First-principles data

Crystal  Space group  Theory  Result
magnesium scandium sulfide MgSc₃S₄  I4/mmm, #139  DFT-r2SCAN  volume-normalized absorption cross section of a small nanosphere in water (400–700 nm) 41 μm²/μm³; volume-normalized absorption cross section of a small nanosphere in water (700–1350 nm) 9.6 μm²/μm³
C18H14F6N2  P21/c  r2SCAN+rVV10  average volume per atom 9.7 Å^3/atom